DFT results

At the rev-vdW-DF2 level, N$_2$O adsorbed on CH$_2$CHCHCH$_2$-precovered Ru(0001) with 2.0 CH$_2$CHCHCH$_2$ per nm² (1.02 nm² cell) shows a shortest bond from adsorbate N to surface Ru of 2.00 Å, a shortest bond from adsorbate O to surface Ru of 2.11 Å, a N-N bond length within the adsorbate of 1.37 Å and a N-O bond length within the adsorbate of 1.38 Å.